Na3Ba3AsSb2 (P-62m) by PET-OMat-S (machine-learned potential) → lowest zone-center optical phonon frequency (negative if imaginary) 65.30 1/cm
Cd3Zn2SSe4 (R3m) by Stillinger-Weber (force field) → lowest zone-center optical phonon frequency (negative if imaginary) 42.00 1/cm
TiZnBi intermetallic (I4/mmm, tetragonal) by PET-OMat-S (machine-learned potential) → lowest zone-center optical phonon frequency (negative if imaginary) 55.12 1/cm
Ta5Au intermetallic (Cmmm, orthorhombic) by EAM (force field) (remark: doubtful: it relaxed to a cell whose proportions differ from the given one's by over 8%) → lowest zone-center optical phonon frequency (negative if imaginary) 55.84 1/cm